Compound; Symmetry; System; Theory; Remark; Result
Ru2PdNiSiGe3; Cm, no. 8; -; N12; -; average DOS within approximately ±0.4 eV of the Fermi level 0.390 states/eV per atom
Zr4MoGa; P4/mcc; -; r²SCAN+rVV10; -; average DOS within approximately ±0.4 eV of the Fermi level 0.989 states/eV per atom
La2YMn4Sn4; Immm, no. 71; -; r²SCAN; not the ground state; "average DOS within approximately ±0.4 eV of the Fermi level 0.701 states/eV per atom; spin polarisation near the Fermi level -63.94 %; highest spin magnetic moment among all atomic sites 4.129 Bohr magnetons"
Y3As2Bi; P-3m1, no. 164; P3m1 order with 33% unlike pairs; WC; doubtful: a label or description may not fit the structure that was computed; average DOS within approximately ±0.4 eV of the Fermi level 0.200 states/eV per atom
Co3Pt8; C2/m, no. 12; on the lattice of Co3Ni8; SOGGA; -; "average DOS within approximately ±0.4 eV of the Fermi level 1.064 states/eV per atom; spin polarisation near the Fermi level -2.71 %; highest spin magnetic moment among all atomic sites 1.189 Bohr magnetons"
Ir2Bi5O12; C2/m, no. 12; -; vdW-DF3-opt2; -; average DOS within approximately ±0.4 eV of the Fermi level 0.327 states/eV per atom
IrAsO4; C2/c, no. 15; -; GGA-PBEsol; -; average DOS within approximately ±0.4 eV of the Fermi level 0.414 states/eV per atom
Sc2Hf2Pd9Pt3; Fmm2; -; GGA-PBEsol; -; "average DOS within approximately ±0.4 eV of the Fermi level 0.483 states/eV per atom; energy relative to the I4/mmm ordering 3.520 meV per atom"
La2Ag3Al; Fmmm, no. 69; +2.25% shear strain between [001] and [010]; HSE06; -; average DOS within approximately ±0.4 eV of the Fermi level 0.652 states/eV per atom
V5Rh6Ni; Immm, no. 71; -; BEEF-vdW; -; average DOS within approximately ±0.4 eV of the Fermi level 1.018 states/eV per atom
MnNi2In3; P4/mmm, no. 123; -; r²SCAN; -; "average DOS within approximately ±0.4 eV of the Fermi level 0.479 states/eV per atom; G_VRH 41.10 GPa; polycrystalline Young's modulus (Hill) 109.0 GPa; C11 141.2 GPa; C12 89.69 GPa; C13 89.73 GPa"
VSn2; Fddd, no. 70; -; BLYP; -; average DOS within approximately ±0.4 eV of the Fermi level 0.715 states/eV per atom